DFT results

Ag$_3$Pd$_2$Mg$_4$ [#164] by DFT (PBEsol) → formation energy from the elements -0.40 eV/atom
MgNa$_2$C$_2$O$_6$ [#148], point defect Ga$_{C}$, substituted fraction x = 1/8 by optB88-vdW (remark: doubtful: it includes the strain energy of another functional's geometry) → ΔE$_{sub}$ 2.82 eV
ordered Ge$_{2.5}$Si$_{2.5}$C [#1], point defect V$_{Ge}^{×}$ (site 4 of 5), calculated in a cell of 24 atoms by r2SCAN+SOC → density of states N(E) averaged over approximately E$_F$ ± 0.4 eV 0.186 states/eV per atom
AgPdSr$_2$ [#123], point defect K$_{Sr}$, substituted fraction x = 1/16 by r2SCAN meta-GGA → ΔE$_{sub}$ 1.01 eV
BaFeO6I [P312] by DFT (PBEsol) (remark: not the ground state) → Voigt–Reuss–Hill shear modulus 36.09 GPa, Young's modulus (Voigt–Reuss–Hill average) 95.45 GPa, elastic stiffness coefficient c$_{11}$ 174.7 GPa, elastic stiffness coefficient c$_{12}$ 92.26 GPa, elastic stiffness coefficient c$_{13}$ 50.97 GPa, elastic stiffness coefficient c$_{33}$ 108.7 GPa
Al$_2$NiCo$_3$Ir$_2$ [#47] by r2SCAN meta-GGA → theoretical VBM–CBM gap 0.00 eV
Bi$_5$S$_8$ [#216], point defect V$_{Bi}^{×}$ (6-fold site), 26-atom host supercell, Bi-rich regime by DFT (PBEsol) → defect formation enthalpy ΔH$_f$ 4.27 eV
Pt$_4$TiSe$_5$Te$_5$ [#156], point defect Br$_{Te}$ (site 2 of 5), substituted fraction x = 1/15 by rVV10 → ΔE$_{sub}$ -0.06 eV
W4Te5S3 [Cm] by HSE06 hybrid DFT → theoretical VBM–CBM gap 1.21 eV
(1 1 0) Ga$_2$Mg$_4$N surface [#141], slab thickness = 4.5 Å by DFT-LDA (remark: doubtful) → density of states N(E) averaged over approximately E$_F$ ± 0.2 eV 0.285 states/eV per atom
YRhPt [Imma], neutral Rh vacancy, 36-atom cell by DFT (PBEsol) (remark: doubtful: it relaxed to a cell whose proportions differ from the given one's by over 8%) → density of states N(E) averaged over approximately E$_F$ ± 0.4 eV 0.739 states/eV per atom
AgCuTl2Cl6 [I4/mmm], Pb substituting for Tl, 1 in 8 by HSE06 hybrid DFT → density of states N(E) averaged over approximately E$_F$ ± 0.4 eV 0.224 states/eV per atom
BaCaGe [Pnma], (100) surface, 8.5 Å film by WC → work function Φ 2.85 eV
Ti2NbNi3Cu3Al3 [Imm2] by r2SCAN meta-GGA → avg. distance from Nb to its 8 NNs 2.604 Å
MgBeZnTe3 [P3m1] by MS0 (remark: doubtful: it includes the strain energy of another functional's geometry) → formation energy from the elements -0.57 eV/atom
(1 0 0) Al$_2$AgCo surface [#119], slab thickness = 5.5 Å by DFT (PBEsol) → surface energy γ 1.76 J m⁻²